compound & system & method & remark & log10(k/s⁻¹) from the adsorbed state at 250 °C \\
\hline
amorphous SiO$_2$ with 4.1 OH/nm² & reaction O-H* + RuO4 → O-RuO3(OH)* at a full inhibitor layer of trimethoxy(phenyl)silane (bound by SiPh(OMe)3 + H* → SiC8H11O2* + CH4O; 2.1 per nm²), less one molecule per cell,, 1.45 nm² slab cell, gas phase at 10 Pa & transition-state theory on rev-vdW-DF2//r2SCAN+rVV10 & not checked against measurements; a lower path may exist; one patch of a glass that a learned potential made; the reference layer relaxed to a lower form; the slab has a lower form; with estimated vibrations & -1.2 \\